Computed values

formula	space group	functional	result
hexagonal plutonium trihydride	P6_3/mmc	r2SCAN shifted to the HSE06 gap	theoretical onset–gap separation (E_onset − E_gap) 0.00 eV; photon energy at which the direct absorption coefficient reaches 10 μm⁻¹ 1.18 eV; direct optical absorption coefficient α at λ = 589 nm 15 per μm; ideal solar cell efficiency for a 0.5 μm thick absorber with direct absorption only 32.3 %
Sr2CrUO6	P2_1/c	r2SCAN+U	electron effective mass mn* (density of states) 7.5 m_e; CB effective density of states at room temperature 5.2e+20 cm⁻³; spacing of the two lowest conduction bands in the spin channel of the CBM 0.11 eV; density-of-states mass md* for holes 33 m_e; effective density of states for holes at room temperature 4.7e+21 cm⁻³; energy offset ΔE to the next same-spin valence band 0.21 eV
ScGeNbO6	P4_2nm	r²SCAN	scandium electric field gradient (Vzz) 2.81 ×10²¹ V/m²; asymmetry parameter of the electric field gradient at Sc 0.20; Sc quadrupolar coupling magnitude 15.0 MHz; position of the highest-frequency peak in the scandium NQR spectrum 3.20 MHz; germanium electric field gradient (Vzz) 3.98 ×10²¹ V/m²; asymmetry parameter of the electric field gradient at Ge 0.41
pyrite-type GeN2	Pa-3	r²SCAN	average atomic basin volume of germanium from Bader analysis 7.1 Å^3; average atomic basin volume of nitrogen from Bader analysis 9.2 Å^3
Rb3MnSc3Te8	R-3m	r2SCAN+rVV10	dNN(Mn–Te) 2.84 Å; dNN(Sc–Te) 2.92 Å; dNN(Rb–Te) 3.58 Å
Zr2Rh	I4/mcm	r²SCAN	dNN(Zr–Rh) 2.80 Å
Y4PtSe3	I4/mmm	r²SCAN	color coordinate L* 60; redness (a*) 6; yellowness (b*) 2; C*ab 6
SmDy2YN4	P2/m	r²SCAN	effective mass of holes in the b direction 0.46 m_e; mh* along [101] 0.47 m_e; mh* along [10−1] 0.55 m_e
SrAuF6	P-1	r²SCAN	elastic tensor component C24 4.5 GPa; elastic tensor component C25 -8.3 GPa; elastic tensor component C26 -1.5 GPa; elastic tensor component C34 15.5 GPa; elastic tensor component C35 -8.6 GPa; elastic tensor component C36 1.3 GPa
Mg3Zn2Ga	P4/mmm	r²SCAN	optical dielectric constant (real part, 633 nm) -24; imaginary part of the dielectric function at 633 nm 6.7
RbAmCl6	C2/m	r2SCAN+rVV10	electron band mass 2.10 m_e
Ti5Te4	I4/m	r²SCAN	electron occupation of the 3d subshell per titanium atom 3.0; barycentre of the filled part of the Ti 3d band referenced to the Fermi energy -1.50 eV; electron occupation of the 5s subshell per tellurium atom 1.7; barycentre of the filled part of the Te 5s band referenced to the Fermi energy -12.13 eV; electron occupation of the 5p subshell per tellurium atom 4.5; barycentre of the filled part of the Te 5p band referenced to the Fermi energy -3.83 eV